| crystal | space group | theory | remark | E_form [eV per atom] |
|---|---|---|---|---|
| trigonal TiSiC2 | No. 156 | SCAN | doubtful: it includes the strain energy of another functional's geometry | -0.26 |